## SrMg3SiN4 in I4_1/a
r²SCAN results
C11: 218 GPa
C12: 73.4 GPa
C13: 84.4 GPa
C33: 246 GPa
C44: 82.5 GPa
C66: 97.7 GPa

## C18H28N2O9 in C2
r2SCAN+rVV10 results
number of 2p electrons per carbon atom in filled states: 2.8
DOS-weighted average of E − E_VBM over occupied C 2p states: -4.35 eV
number of 1s electrons per hydrogen atom in filled states: 0.6
DOS-weighted average of E − E_VBM over occupied H 1s states: -5.66 eV
number of 2p electrons per oxygen atom in filled states: 4.6
DOS-weighted average of E − E_VBM over occupied O 2p states: -3.29 eV

## Ba2OBrF in P3m1
r2SCAN+rVV10 results
number of 2p electrons per fluorine atom in filled states: 5.8
DOS-weighted average of E − E_VBM over occupied F 2p states: -4.37 eV

## Mg2TiRh4Ga in P4/mmm
r²SCAN results
remark: metallic, and in good metals electrons carry most of the heat
ratio of bulk to shear moduli (K/G): 2.00
longitudinal acoustic velocity: 5.88 km/s
speed of sound (transverse waves): 3.22 km/s
mean acoustic wave velocity: 3.59 km/s
characteristic Debye temperature Θ: 442 K
κL,min: 1.2 W/mK

## LaYTe2 in R3m
r2SCAN+rVV10 results
ħω_p: 1.94 eV
Fermi velocity vF (rms): 3.52 ×10⁵ m/s
ρ·λ: 48.5 ×10⁻¹⁶ Ω m²
minimum plasma frequency: 1.66 eV
plasma frequency along the direction where it is highest: 2.07 eV
best-axis ρλ: 44.7 ×10⁻¹⁶ Ω m²

## CoNiPd4 in Cmmm
r²SCAN results
D_calc: 10.9 g cm⁻³

## V3Mn2Al in P4mm
r²SCAN results
D_calc: 5.94 g cm⁻³

## SrAl2As2 in P6_3/mmc
HSE06 results
computed direct band gap: 1.36 eV
bandgap calculated with spin–orbit coupling (SOC): 0.67 eV

## Mg2HfSnO6 in R3
r²SCAN results
C15: -3.5 GPa

## NaMnBr3 in R-3
r2SCAN+U+rVV10 results
n-type DOS effective mass: 12 m_e
Nc at 300 K: 1.1e+21 cm⁻³
spacing of the two lowest conduction bands in the spin channel of the CBM: 0.00 eV
hole mass: 5.0 m_e
hole DOS effective mass: 9.9 m_e
effective DOS Nv (T = 300 K): 7.8e+20 cm⁻³

## La4BiSb3 in I4/mmm
r2SCAN+rVV10 results
distance between the nearest lanthanum and antimony atoms: 3.25 angstrom
distance between the nearest lanthanum and bismuth atoms: 3.28 angstrom

## Sr2Ir3CuGa4 in P-4m2
r²SCAN results
zz component of the Sr electric-field-gradient tensor in its principal axis system: -2.51 ×10²¹ V/m²
electric field gradient asymmetry η at the strontium nucleus: 0.90
absolute value of eQV_zz/h at the strontium nucleus: 18.5 MHz
highest-frequency Sr NQR line: 2.88 MHz
zz component of the Cu electric-field-gradient tensor in its principal axis system: 5.59 ×10²¹ V/m²
electric field gradient asymmetry η at the copper nucleus: 0.00

## LaZn2As2 in P-3m1
r²SCAN results
absolute value of eQV_zz/h at the zinc nucleus: 0.602 MHz
highest-frequency Zn NQR line: 0.181 MHz
zz component of the As electric-field-gradient tensor in its principal axis system: -5.85 ×10²¹ V/m²
electric field gradient asymmetry η at the arsenic nucleus: 0.00
absolute value of eQV_zz/h at the arsenic nucleus: 44.0 MHz
highest-frequency As NQR line: 22.0 MHz

## KNaHgTe2 in I-4m2
r2SCAN with spin–orbit coupling results
SOC-corrected r2SCAN band gap: 0.47 eV

## SrCu2As2 in P4/nmm
r²SCAN results
shear modulus of elasticity: 38.6 GPa
Young's modulus of elasticity: 100 GPa
Poisson's ratio σ: 0.30
D_calc: 6.51 g cm⁻³
bulk modulus −V(∂P/∂V): 82.6 GPa
universal elastic anisotropy (AU): 0.35

## ZrTe2 (zirconium(IV) telluride) in R-3m
r2SCAN+rVV10 results
Zr-4d N(EF) per eV per Zr atom: 0.33
Te-5s N(EF) per eV per Te atom: 0.003
Te-5p N(EF) per eV per Te atom: 0.11

## NaAgPbCl4 in Imma
HSE06 results
computed direct band gap: 4.38 eV
bandgap calculated with spin–orbit coupling (SOC): 3.77 eV
computed direct gap Eg,dir with spin-orbit coupling included: 3.93 eV

## (C4H8N10)Cl2·2H2O in P-1
r2SCAN+rVV10 results
computed band gap: 2.42 eV

## C7H6S5 in P-1
r2SCAN+rVV10 results
shear modulus of elasticity: 6.0 GPa
Young's modulus of elasticity: 15.2 GPa
Poisson's ratio σ: 0.28
D_calc: 1.75 g cm⁻³
bulk modulus −V(∂P/∂V): 11.2 GPa
universal elastic anisotropy (AU): 2.7

## eveite (Mn2(AsO4)(OH))
r2SCAN+U results
distance between the nearest hydrogen and oxygen atoms: 0.97 angstrom
distance between the nearest arsenic and oxygen atoms: 1.69 angstrom
distance between the nearest manganese and oxygen atoms: 2.10 angstrom

## C16H16N2O10Zn in P1
r2SCAN with spin–orbit coupling results
valence-band spin splitting: 0.00 meV
spin-orbit-induced spin splitting in the conduction band: 0.00 meV

## HfCoRuSn in F-43m
r²SCAN results
DOS at the Fermi level (SOC included): 0.31 per eV per atom

## La4Ag5Sb7 in I-42m
r2SCAN+rVV10 results
bare conduction-electron plasma energy Ep: 3.38 eV
minimum unscreened plasma energy over polarizations: 0.61 eV
lowest volume plasmon energy Ep: 13.00 eV
solar-weighted absorptance of an optically thick sample: 51 %
luminous transmittance T_lum for a 10 nm thin film: 29 %
energy width ΔE of the hyperbolic window: 0.34 eV

## C12H11N3O5 in P2_1
r2SCAN+rVV10 results
distance between the nearest hydrogen and nitrogen atoms: 1.01 angstrom
distance between the nearest carbon and hydrogen atoms: 1.08 angstrom
distance between the nearest hydrogen and oxygen atoms: 1.09 angstrom
distance between the nearest oxygen and nitrogen atoms: 1.24 angstrom
distance between the nearest carbon and oxygen atoms: 1.25 angstrom
distance between the nearest carbon and nitrogen atoms: 1.34 angstrom

## MnAlGe (manganese aluminum germanide) in Amm2
r²SCAN results
worst-axis ρ0λ: 33.2 ×10⁻¹⁶ Ω m²

## MgV4Ru5 in P4/mmm
r²SCAN results
ħω_p: 3.66 eV
Fermi velocity vF (rms): 3.07 ×10⁵ m/s
ρ·λ: 13.4 ×10⁻¹⁶ Ω m²
minimum plasma frequency: 1.59 eV
plasma frequency along the direction where it is highest: 4.33 eV
best-axis ρλ: 9.44 ×10⁻¹⁶ Ω m²

## ScZn2Ge in P4/mmm
r²SCAN results
ħω_p: 6.08 eV
Fermi velocity vF (rms): 9.32 ×10⁵ m/s
ρ·λ: 12.9 ×10⁻¹⁶ Ω m²
minimum plasma frequency: 5.56 eV
plasma frequency along the direction where it is highest: 6.32 eV
best-axis ρλ: 12.2 ×10⁻¹⁶ Ω m²

## KCdAsCl6 in P312
r2SCAN+rVV10 results
hull distance: 65 meV atom⁻¹
E_coh per atom: 2.81 eV/atom
D_calc: 2.87 g cm⁻³

## PdSnTe3 in C2/m
r2SCAN+rVV10 results
shear modulus of elasticity: 12.4 GPa
Young's modulus of elasticity: 32.0 GPa
Poisson's ratio σ: 0.29
D_calc: 6.20 g cm⁻³
bulk modulus −V(∂P/∂V): 22.1 GPa
universal elastic anisotropy (AU): 2.1

## TaVPt14 in P4/mmm
r²SCAN results
enthalpy of formation: -0.37 eV/atom

## Na2LaBiTe4 in P2/m
r2SCAN+rVV10 results
energy offset between the first and second valence bands: 0.07 eV

## MgPd6As2 in C2/m
r²SCAN results
absolute value of eQV_zz/h at the arsenic nucleus: 27.1 MHz
highest-frequency As NQR line: 14.8 MHz